DFT results

| Crystal | Case | Method | Outward z-displacement of P at time 8.34 fs [angstrom] | Outward z-displacement of P at time 17.64 fs [angstrom] | Outward z-displacement of P at time 26.81 fs [angstrom] | Outward z-displacement of P at time 40.29 fs [angstrom] | Outward z-displacement of P at time 56.26 fs [angstrom] | Outward z-displacement of P at time 77.59 fs [angstrom] |
|---|---|---|---|---|---|---|---|---|
| bare (110)-oriented InP surface | recoil ejection of P from the surface, one trajectory with 6.791 eV imparted along the outward normal to P lying 0.01 Å below the uppermost atom and held to the surface by 3 P-In bonds, 1.47 nm² surface cell at 0 K | r2SCAN molecular dynamics | 0.53 | 1.07 | 1.50 | 2.02 | 2.51 | 3.05 |